| compound | symmetry | system | functional | remark | result |
|---|---|---|---|---|---|
| ZrB2 (zirconium boride) | P6/mmm | AlB2-type crystal, [-1-123] shear loading on (11-22), cell otherwise free to relax | GGA-PBEsol | - | shear stress based on instantaneous area at a shear strain γ of 21% 35.4 GPa; shear stress based on instantaneous area at a shear strain γ of 24.5% 39.0 GPa; shear stress based on instantaneous area at a shear strain γ of 28% 41.5 GPa; shear stress based on instantaneous area at a shear strain γ of 31.5% 42.4 GPa; shear stress based on instantaneous area at a shear strain γ of 35% 42.6 GPa; shear stress based on instantaneous area at a shear strain γ of 38.5% 42.1 GPa |
| MoOI4(ads) on the mixed Mo–Si termination of tetragonal MoSi2(110) | - | - | detailed balance with unit sticking on rev-vdW-DF2 | this method missed its lab check on binding energies | log10 of the thermal desorption rate constant k_des in s⁻¹ at 200 °C -49.4; log10 of the thermal desorption rate constant k_des in s⁻¹ at 300 °C -37.5; log10 of the thermal desorption rate constant k_des in s⁻¹ at 400 °C -29.1 |
| Si(100)-(2×1) with one Br on each dimer atom and adsorbed HCl | - | molecular adsorption, coverage 0.85 nm⁻² | RPA@PBEsol//r2SCAN+rVV10 | not checked against measurements | adsorption energy, negative when adsorption is favourable -0.13 eV |
| 3C-SiC (space group F-43m) doped with 3.0×10²¹ cm⁻³ Sb occupying 6.25% of the C sites | - | neutral dopants in a periodic supercell, undoped r2SCAN lattice parameters, without SOC | TASK on r2SCAN geometries | not checked against measurements | doping-induced energy shift of the bottom level of the split CB edge manifold -1.246 eV; CB-edge spectral weight in the lowest split level 30 %; ΔE_C on doping, 2nd-lowest sublevel of the split edge 0.140 eV; spectral weight of the second-lowest level formed by splitting of the conduction band edge E_c 66 % |
| hexagonal La2O3 | - | Al_La center, most stable configuration of each charge state | HSE06 | not checked against measurements | ε(-1/0) − E_v 4.84 eV; linear pressure coefficient of ε(0/-1) − E_VBM 14 meV/GPa; pressure coefficient of the (0/-1) transition level relative to the conduction band, as depth below the CBM -9 meV/GPa |
| β-Si3N4(0001) with mixed NH2 (6.0 per nm²) and NH (6.0 per nm²) termination | - | reaction N-SiH(NMe2)2* + H → N-SiH(NMe2)* + HNMe2 (ligand's removal by a hydrogen atom; following N-H* + SiH(NMe2)3 → N-SiH(NMe2)2* + HNMe2; the grafted Si is bonded to one NH of the surface), 1.50 nm² slab cell | RPBE//r2SCAN+rVV10 | not checked against measurements; the saddle covers only part of the step | E_a from the adsorbed state 0.14 eV; ΔE_TS with reactants at infinite separation as reference 0.20 eV; reverse activation barrier measured from the adsorbed final state 0.17 eV; overall reaction barrier, maximum energy rise from any state to a subsequent state, including product desorption 0.20 eV |
| gas-phase electron-impact dissociative ionization e + SrH2 → SrH⁺ + H + 2e | - | - | PBE0-D3(BJ)//ωB97X-D3(BJ) | not checked against measurements | 0 K thermochemical limit for the reaction 7.56 eV |
| fluorinated (111)-oriented slab of bixbyite In2O3 with 3.4 × 10¹⁴ fluorine atoms per cm² | - | reaction In* + 3 F* + HI(g) → In vacancy + InF2I(g) + HF(g) at a top In atom (originally bonded to 3 O and 3 F), lateral cell area of 1.78 nm² | ωB97M-V//r2SCAN+rVV10 | r2SCAN+rVV10 missed its lab check on which materials etch | overall reaction energy per removed atom 5.62 eV |